First-principles data

When YIn2 (Cmmm) is calculated with phonons alone in PBEsol, at 300 K, the electron MFP at 300 K is 8.3 nm. We ran phonons alone in PBEsol, at 300 K on NiRuBe2 (Fm-3m) and found that its electron MFP at 300 K is 6.3 nm. When LuAu2 (I4/mmm) is calculated with phonons alone in PBEsol, at 300 K, the electron MFP at 300 K is 20.2 nm. When BaPtP (P-6m2) is calculated with phonons alone in PBEsol, at 300 K, the electron MFP at 300 K is 3.5 nm. We ran phonons alone in PBEsol, at 300 K on Ba₂GaSi₃ (P3m1) and found that its electron MFP at 300 K is 5.0 nm. When CsCl-type CaPd (Pm-3m) is calculated with phonons alone in PBEsol, at 300 K, the electron MFP at 300 K is 22.1 nm. When Hf₃Zr₃NiTe₂ (P6̄2m) is calculated with phonons alone in PBEsol, at 300 K, the electron MFP at 300 K is 6.7 nm. We ran phonons alone in PBEsol, at 300 K on Au5Sn (R32) and found that its electron MFP at 300 K is 10.2 nm. When HfAu (P4/nmm) is calculated with phonons alone in PBEsol, at 300 K, the electron MFP at 300 K is 9.3 nm. We ran phonons alone in PBEsol, at 300 K on ThAuSi (P6̄m2) and found that its electron MFP at 300 K is 2.1 nm. When CaRuGe (P4/nmm) is calculated with phonons alone in PBEsol, at 300 K, the electron MFP at 300 K is 6.8 nm. When B2 TiOs (Pm-3m) is calculated with phonons alone in PBEsol, at 300 K, the electron MFP at 300 K is 56.0 nm. We ran phonons alone in PBEsol, at 300 K on Hf₂CBi (P6₃/mmc) and found that its electron MFP at 300 K is 8.1 nm. When KBa₄Zn₂Al₃Sb (P6̄m2) is calculated with phonons alone in r2SCAN, at 300 K, the electron MFP at 300 K is 18.3 nm. We ran phonons alone in PBEsol, at 300 K on YZr3N4 (Pm-3m) and found that its electron MFP at 300 K is 6.7 nm. When NaCl-type PaP is calculated with phonons alone in PBEsol, at 300 K, the electron MFP at 300 K is 20.6 nm. When InThTe (P4/nmm) is calculated with phonons alone in PBEsol, at 300 K, the electron MFP at 300 K is 8.8 nm. We ran phonons alone in PBEsol, at 300 K on PtAu (R3̄m) and found that its electron MFP at 300 K is 26.6 nm. We ran phonons alone in PBEsol, at 300 K on HfTiO (P3m1) and found that its electron MFP at 300 K is 7.5 nm. We ran phonons alone in PBEsol, at 300 K on PtZnAl (F4̄3m) and found that its electron MFP at 300 K is 12.5 nm. When trigonal Ti₂C (R3̄m) is calculated with phonons alone in PBEsol, at 300 K, the electron MFP at 300 K is 5.9 nm. When AlB2-type NbB₂ (P6/mmm) is calculated with phonons alone in PBEsol, at 300 K, the electron MFP at 300 K is 7.7 nm. We ran phonons alone in PBEsol, at 300 K on B2 PdAl (Pm3̄m) and found that its electron MFP at 300 K is 13.5 nm. We ran phonons alone in PBEsol, at 300 K on La2AlSi2 (Immm) and found that its electron MFP at 300 K is 3.5 nm. When NbBC (Cmcm) is calculated with phonons alone in PBEsol, at 300 K, the electron MFP at 300 K is 7.9 nm. We ran phonons alone in PBEsol, at 300 K on YbZnAlH (P4/nmm) and found that its electron MFP at 300 K is 10.5 nm. We ran phonons alone in PBEsol, at 300 K on Sr₂PdAg₃ (Cm) and found that its electron MFP at 300 K is 16.8 nm. We ran phonons alone in PBEsol, at 300 K on Sc₃SnB (Pm3̄m) and found that its electron MFP at 300 K is 10.7 nm. We ran phonons alone in PBEsol, at 300 K on Zr3Ni (Cmcm) and found that its electron MFP at 300 K is 2.2 nm. When Ti₅Sn₃O (P6₃/mcm) is calculated with phonons alone in r2SCAN, at 300 K, the electron MFP at 300 K is 3.0 nm. When CsCl-type NiBe is calculated with phonons alone in PBEsol, at 300 K, the electron MFP at 300 K is 15.9 nm. When NiGaSi (F4̄3m) is calculated with phonons alone in PBEsol, at 300 K, the electron MFP at 300 K is 12.4 nm.